Simulation summary

We ran r²SCAN on Y2B7C in #26 and found that its total magnetic moment per atom is 0.00 μB/atom.
We ran PBE on ThCr2Si2-type PrCo2Si2 in #139 and found that its K0 is 130 GPa.
When Na3CuC4 in #155 is calculated with r²SCAN, the total magnetic moment per atom is 0.00 μB/atom.
When Cs2CdNiF6 in #225 is calculated with r²SCAN+U, the cell volume per atom is 16.1 Å^3/atom.
When TlAuTe in #129 is calculated with r²SCAN, the ρ is 9.91 g/cm^3 and the atomization energy per atom is 2.70 eV/atom.
We ran G₀W₀@HSE06 on Fe5O7 in #8 and found that its minimum direct quasiparticle gap within a single spin channel (G_0W_0, HSE06 starting point) is 1.33 eV, its CBM exchange splitting (G0W0, HSE06 starting point) is 0.00 eV, its QP energy gap Eg from HSE06-based G0W0 is 0.78 eV and its VBM exchange splitting ΔEex (G₀W₀/HSE06) is 1.82 eV.
When Sr3MnN3 in #176 is calculated with r²SCAN, the maximum magnetic moment on an individual atom is 1.29 μ_B, the μ0M is 0.18 T, the magnitude of the spin polarisation P at the Fermi energy is 99 % and the E(lowest non-FM order) − E(FM) is 16 meV per magnetic atom.
When Zn2SnSe4 in P-42m is calculated with HSE06, the computed minimum vertical gap between the valence and conduction bands is 1.46 eV, the ρ is 5.18 g/cm^3 and the energy above the convex hull of competing phases is 21 meV per atom.